{"formula": "Ge2SbGaTe5", "sg": "P3m1", "xc": "DFT (LDA)", "volume [Å³/atom]": 27.0}